DFT results

Task: estimate the G0W0@r2SCAN result for perovskite potassium magnesium trifluoride (gap: G0W0).
Answer: calculated minimum direct G0W0 band gap without excitonic effects 12.75 eV

Task: estimate the derived from G0W0@r2SCAN result for Li<sub>2</sub>B<sub>2</sub>Se<sub>5</sub> [C2/c, #15].
Answer: calculated minimum direct G0W0 band gap without excitonic effects 3.14 eV

Task: estimate the G0W0@r2SCAN result for calcite-type scandium orthoborate (gap: G0W0).
Answer: calculated minimum direct G0W0 band gap without excitonic effects 7.59 eV

Q: What does derived from G0W0@r2SCAN give for GaPSe<sub>2</sub>S<sub>2</sub> [P222, #16]?
A: The calculated minimum direct G0W0 band gap without excitonic effects is 3.24 eV.